According to optB88-vdW//rev-vdW-DF2, the reaction Ni(CH2CHCH2)(Cp)* → Ni(CH2CHCH)(Cp)* + H* on Ni/Si-terminated NiSi(111) precovered with 2.6 H per nm² (in-plane cell area 1.16 nm²) (remark: the same calculation in rev-vdW-DF2 missed its lab check on clean surfaces' barriers; the layer rearranges into a higher form than its reference, and a lower one may exist; the surface itself rearranges) has an E_TS − E_IS, with the adsorbed reactant as initial state of 1.30 eV.
At the harmonic transition-state theory on RPBE//rev-vdW-DF2 level, the reaction NiCl2* → NiCl* + Cl* on Al/Ni-terminated NiAl(110) precovered with 3.2 CH3CH(CH2)CH3 per nm² (0.94 nm² cell) (remark: it may split as it lands) shows a log10(k_f/s⁻¹) at 200 °C of 10.1, a log10(k_f/s⁻¹) at 300 °C of 10.6 and a log10(k_f/s⁻¹) at 400 °C of 11.0.
At the B3LYP-D4/C-PCM level, Si–H bond cleavage by water, assisted by aqueous NH3, in Si(SiH3)2F-H (a cluster model of Si) (3 additional explicit water molecules, 1 M etchant, associative mechanism) (remark: this method missed its lab check) shows a ΔG(lower → upper point) at T = 25 °C using the barrier-determining pair from ωB97M-V of 58.2 kJ mol⁻¹.
According to DD-RSH-CAM, a Co interstitial defect (Co_i) in ordered Ga0.5Al0.5Sb (No. 115) (ordered alloy) (remark: a lower state may be missing; a further charge may be stable; this method missed its lab check) has a minimum stable charge q_min of 0.00 e.
At the RPBE//r2SCAN+rVV10 level, the reaction N(surface) + H2O(g) + 1/2 H2(g) → O(surface) + NH3(g) on initially bare ZrN(100), after replacing 9.5 N per nm² by O (0.84 nm² cell) (remark: not checked against measurements) shows an integral reaction energy at this coverage, averaged from zero coverage of -0.11 eV and an average reaction energy from 7.2 per nm² to this coverage of -0.14 eV.
According to optB88-vdW//rev-vdW-DF2, the surface reaction HF_ads + O_ads → OH_ads + F_ads on Ir(100) (remark: the same calculation in rev-vdW-DF2 missed its lab check; no saddle was found on the path; the top lies below the separated reactants or products) has a proposed-path barrier height with the reactants adsorbed far apart as the zero of energy of -0.09 eV.
At the RPBE on rescaled r2SCAN geometries level, I migration by the interstitial mechanism in CoSi (P213) (at rest I takes a site of Si and pushes that atom out) (remark: not checked against measurements; the small cell strains the interstitial, raising its energy; the small cell strains the saddle, raising its energy) shows a migration barrier for 3D diffusion without ZPE correction of 2.45 eV and a migration energy E_m for three-dimensional diffusion including r2SCAN ZPE of 2.45 eV.
According to r2SCAN on r2SCAN+rVV10 geometries, an unsupported (100) nanosheet comprising 6 cationic layers of orthorhombic Pca21-HfO2 (polar axis c, 1×2 cell, bare, doped with 1 N for O and 1 F for O per 51 Å² cell, dopants in the middle layers) (remark: not checked against measurements; the doped film is only metastable) has an E_sol(N), HF and NH3 consumed, H2O released of 2.041 eV per N and an absolute change in vacuum-level offset upon doping of 0.11 eV.
According to HSE06, the Zr-Zr pair (ZrSi–ZrSi) in α-quartz silica (No. 154) (charge +1, spin 1/2, about C1 symmetry, nucleus: O with 1 Si at 1.62 Å and 1 Zr at 1.93 Å, 2.47 Å from the atom with the most spin) has a p-orbital spin population in the atom's PAW sphere of 0.058 electrons.
According to RPBE on rescaled r2SCAN geometries, cleavage through a sheet of Si on N sites in the (100) plane of TiN (Fm-3m) (2.79 Si per nm² or 1 per 4 primitive cells of the plane, neutral cell, cut between atomic planes 2.12 Å apart, with Ti and N outermost on both sides) (remark: not checked against measurements) has a W_sep(with Si) − W_sep(pure) per Si atom for rigid cleavage of -1.15 eV, an ideal cleavage strength (rigid separation, estimated at the opening where the r2SCAN stress peaks) of 22.0 GPa and a relative change in peak traction compared with the pure crystal, estimated at the r2SCAN peak opening of -18.4 %.
At the r2SCAN+rVV10 level, wurtzite AlN with Sr on 12.5% of the cation sites and Zr on 12.5% of the cation sites (stress-free, one quasi-random Al36Sr6Zr6N48 cell, uniform polarization reversal through the layered hexagonal structure) (remark: this method missed its lab check; real films switch at far lower fields) shows an intrinsic E_c from the steepest slope of the path (forward) of 29.7 MV/cm and an E_c (intrinsic, max. path slope, backward) of 33.5 MV/cm.
According to r2SCAN, gold at the Σ5 (310)[001] symmetric tilt grain boundary in bcc molybdenum (replacing the least crowded molybdenum atom, one solute atom for every 0.78 nm²) (remark: this method missed its lab check) has a dopant or impurity segregation energy, bulk Mo substitutional site as zero (negative if trapped) of -0.91 eV.